Simulation summary

As measured, Nd2Te3 (Th3P4 type, I-43d) has a band gap of 0.6 eV. HSEsol predicts that neodymium sesquitelluride (Nd2Te3) (Pnma, no. 62) (remark: 4f levels left out) has a theoretical minimum direct energy gap of 0.26 eV.
HSE gives Ca3BN3 (Cmcm, no. 63) a theoretical minimum direct energy gap of 2.40 eV.
HSE predicts that V3LiO4 (I4/mmm, no. 139) has a theoretical minimum direct energy gap of 0.95 eV and a mass density of 5.07 g/cc.
HSE gives KSbO3 (I213) a theoretical minimum direct energy gap of 4.49 eV.
HSE predicts that NaLiTiO3 (C2) has a theoretical minimum direct energy gap of 5.08 eV and a mass density of 3.50 g/cc.
r2SCAN+U gives cubic potassium manganese trifluoride a theoretical minimum direct energy gap of 4.16 eV.
r²SCAN gives OsMnCa2O6 (P21/m, no. 11) a theoretical minimum direct energy gap of 0.62 eV.
HSE gives barium selenite (BaSeO3) (P21/m, no. 11) a theoretical minimum direct energy gap of 5.28 eV.
HSE predicts that Cs2HBr (P4/mmm, no. 123) has a theoretical minimum direct energy gap of 4.46 eV.
r²SCAN gives Cu4ZnFeGe2S8 (Amm2) a theoretical minimum direct energy gap of 0.99 eV.
r2SCAN+U gives Na2Cr2TcO6 (Cm) a theoretical minimum direct energy gap of 2.43 eV.
HSE gives PdAg2Br6 (R-3, no. 148) a theoretical minimum direct energy gap of 1.30 eV.
r2SCAN+rVV10 predicts that HgTl2GeTe4 (I-42m, no. 121) has a theoretical minimum direct energy gap of 0.47 eV.
HSE predicts that AgAsP2S6 (P-31c, no. 163) has a theoretical minimum direct energy gap of 2.37 eV.
HSE gives Au3BiI6 (R3, no. 146) a theoretical minimum direct energy gap of 2.77 eV.
GGA-PBE gives magnesium sulphide (MgS) (P42/mnm, no. 136) a theoretical minimum direct energy gap of 3.35 eV.
r2SCAN+U+rVV10 predicts that FeCdI4 (I-4, no. 82) has a theoretical minimum direct energy gap of 2.50 eV.
HSE predicts that AuPO4 (C2/c) has a theoretical minimum direct energy gap of 3.56 eV.
r2SCAN+rVV10 predicts that FeCs3Se3 (C2/m, no. 12) has a theoretical minimum direct energy gap of 1.50 eV.
HSE gives BiYO2Br2 (P4mm, no. 99) a theoretical minimum direct energy gap of 3.79 eV.
HSE gives CuNa2Sb (F-43m, no. 216) a theoretical minimum direct energy gap of 0.58 eV, a mass density of 4.68 g/cc and an energy relative to competing phases of 136 meV atom⁻¹.
HSE gives Li3Mg2ZnN3 (I-4m2) a theoretical minimum direct energy gap of 3.04 eV.
r²SCAN predicts that BiNa5O4 (Cm, no. 8) has a theoretical minimum direct energy gap of 1.97 eV.
HSE gives Ba4LiAsSe3 (P63/mmc, no. 194) a theoretical minimum direct energy gap of 2.20 eV.